Computed values

## amorphous InGaZnO4, Zn atom (bonded to 3 O; to 4 O without the defect; 2.56 Å from the defect) at an O vacancy (charge 0; the missing O was bonded to 2 In and 1 Zn; nearest metals In at 1.7 Å, In at 2.0 Å, Zn at 2.6 Å, Ga at 3.4 Å and Ga at 3.7 Å)
LAK on r²SCAN geometries results
remark: such values missed their lab check; a learned potential made the glass
⁶⁷Zn NQCC (C_Q): 52.3 MHz